{"formula": "Al5Co4V(110) surface", "sg": "P4/mmm", "case": "5.9 Å film", "xc": "r²SCAN", "remark": "doubtful", "mean distance to the nearest neighbour [Å]": 2.439, "distance between the film's outermost nuclei [Å]": 4.098, "shortest distance between two atoms [Å]": 2.391}
{"formula": "AgBiF4", "sg": "I41md", "case": "(100) surface, 11.5 Å film", "xc": "GGA-PBEsol", "mean distance to the nearest neighbour [Å]": 2.205, "distance between the film's outermost nuclei [Å]": 10.24, "shortest distance between two atoms [Å]": 2.084}
{"formula": "HfSbTe(100) surface", "sg": "Immm", "case": "9.6 Å film", "xc": "r²SCAN", "mean distance to the nearest neighbour [Å]": 2.860, "distance between the film's outermost nuclei [Å]": 8.541, "shortest distance between two atoms [Å]": 2.717}
{"formula": "SnTi2N", "case": "film with its surfaces parallel to the (11-20) planes, about 8 Å thick (on the ordered crystal's own axes), with Si for the outermost Sn", "xc": "GGA-PBEsol", "mean distance to the nearest neighbour [Å]": 2.187, "height between the outermost atoms [Å]": 5.848, "distance from a replaced site to the nearest atom of the rest of the film [Å]": 2.737}
{"formula": "Pd2PtMg3(110) surface", "sg": "P4/mmm", "case": "12.7 Å film", "xc": "r²SCAN", "mean distance to the nearest neighbour [Å]": 2.692, "distance between the film's outermost nuclei [Å]": 11.02, "shortest distance between two atoms [Å]": 2.622}
{"formula": "Pb2SeTe(100) surface", "sg": "Pmn2_1", "case": "9.1 Å film", "xc": "HSE", "mean distance to the nearest neighbour [Å]": 2.961, "distance between the film's outermost nuclei [Å]": 7.230, "shortest distance between two atoms [Å]": 2.879}
{"formula": "Al3B2As5(11-20) surface", "sg": "R3m", "case": "7.5 Å film", "xc": "HSE", "mean distance to the nearest neighbour [Å]": 2.202, "distance between the film's outermost nuclei [Å]": 6.656, "shortest distance between two atoms [Å]": 2.039}
{"formula": "Ni2Co5Rh(100) surface", "sg": "Pmmn", "case": "4.0 Å film", "xc": "GGA-PBEsol", "mean distance to the nearest neighbour [Å]": 2.382, "distance between the film's outermost nuclei [Å]": 2.249, "shortest distance between two atoms [Å]": 2.353}
{"formula": "WNi8", "sg": "I4/mmm", "case": "(001) surface, 7.1 Å film", "xc": "r²SCAN", "mean distance to the nearest neighbour [Å]": 2.436, "distance between the film's outermost nuclei [Å]": 5.257, "shortest distance between two atoms [Å]": 2.429}
{"formula": "Sn2RhCa(001) surface", "sg": "Cmcm", "case": "7.5 Å film", "xc": "r²SCAN", "mean distance to the nearest neighbour [Å]": 2.713, "distance between the film's outermost nuclei [Å]": 6.545, "shortest distance between two atoms [Å]": 2.623}
{"formula": "CuTaGe(001) surface", "sg": "Pnma", "case": "3.7 Å film", "xc": "r²SCAN", "mean distance to the nearest neighbour [Å]": 2.499, "distance between the film's outermost nuclei [Å]": 2.550, "shortest distance between two atoms [Å]": 2.433}
{"formula": "UCs2Br6(111) surface", "sg": "Fm-3m", "case": "12.7 Å film", "xc": "GGA-PBEsol", "mean distance to the nearest neighbour [Å]": 2.978, "distance between the film's outermost nuclei [Å]": 9.502, "shortest distance between two atoms [Å]": 2.741}
{"formula": "MgSc2Hf", "sg": "P4/mmm", "case": "(110) surface, 6.8 Å film", "xc": "r²SCAN", "mean distance to the nearest neighbour [Å]": 3.047, "distance between the film's outermost nuclei [Å]": 4.546, "shortest distance between two atoms [Å]": 2.923}
{"formula": "VNbTi(110) surface", "sg": "P4/nmm", "case": "6.7 Å film", "xc": "r²SCAN", "mean distance to the nearest neighbour [Å]": 2.571, "distance between the film's outermost nuclei [Å]": 4.579, "shortest distance between two atoms [Å]": 2.390}
{"formula": "Mo2WS5Te", "sg": "Cm", "case": "nanosheet, 3 layers", "xc": "r²SCAN+D3(BJ)", "mean distance to the nearest neighbour [Å]": 2.432, "height between the outermost atoms [Å]": 16.57, "mean spacing of the layers [Å]": 6.514}
{"formula": "PdZnIn4", "sg": "P4/mmm", "case": "(101) surface, 3.7 Å film", "xc": "r²SCAN", "mean distance to the nearest neighbour [Å]": 2.711, "distance between the film's outermost nuclei [Å]": 1.644, "shortest distance between two atoms [Å]": 2.689}
{"formula": "SnVO4(100) surface", "sg": "I4_1md", "case": "9.8 Å film", "xc": "r²SCAN", "mean distance to the nearest neighbour [Å]": 1.892, "distance between the film's outermost nuclei [Å]": 9.204, "shortest distance between two atoms [Å]": 1.670}
{"formula": "Ir2Cr", "case": "film with its surfaces parallel to the (001) planes, about 8 Å thick ({0001} on the underlying hexagonal axes), with Co for the outermost Ir", "xc": "GGA-PBEsol", "remark": "doubtful", "mean distance to the nearest neighbour [Å]": 2.467, "height between the outermost atoms [Å]": 6.138, "distance from a replaced site to the nearest atom of the rest of the film [Å]": 2.425}
{"formula": "Al2MnGe", "case": "film with its surfaces parallel to the (001) planes, about 8 Å thick (on the ordered crystal's own axes), with Ga for the outermost Al", "xc": "GGA-PBEsol", "mean distance to the nearest neighbour [Å]": 2.511, "height between the outermost atoms [Å]": 7.122, "distance from a replaced site to the nearest atom of the rest of the film [Å]": 2.706}
{"formula": "In3Zr3Sc(0001) surface", "sg": "P6_3/m", "case": "7.3 Å film", "xc": "r²SCAN", "mean distance to the nearest neighbour [Å]": 3.043, "distance between the film's outermost nuclei [Å]": 5.174, "shortest distance between two atoms [Å]": 2.987}
{"formula": "Al2Ga2PSb3(010) surface", "sg": "Cm", "case": "4.2 Å film", "xc": "HSE", "mean distance to the nearest neighbour [Å]": 2.460, "distance between the film's outermost nuclei [Å]": 2.983, "shortest distance between two atoms [Å]": 2.292}
{"formula": "CaRbF3(101) surface", "sg": "P4/mbm", "case": "14.5 Å film", "xc": "HSE", "mean distance to the nearest neighbour [Å]": 2.310, "distance between the film's outermost nuclei [Å]": 15.46, "shortest distance between two atoms [Å]": 2.058}
{"formula": "Zn3Au2Sc2(100) surface", "sg": "C2/m", "case": "13.2 Å film", "xc": "r²SCAN", "mean distance to the nearest neighbour [Å]": 2.599, "distance between the film's outermost nuclei [Å]": 11.22, "shortest distance between two atoms [Å]": 2.437}
{"formula": "InPtY2(110) surface", "sg": "P4/mmm", "case": "5.0 Å film", "xc": "r²SCAN", "mean distance to the nearest neighbour [Å]": 2.885, "distance between the film's outermost nuclei [Å]": 2.575, "shortest distance between two atoms [Å]": 2.768}